## InS (space group P63/mmc), sheet, 3 layers
PBE+D3(BJ) results
ionization energy: 5.98 eV

## α-ZrSi(100) (space group Pnma), 6.9 Å film
r2SCAN results
work function: 2.60 eV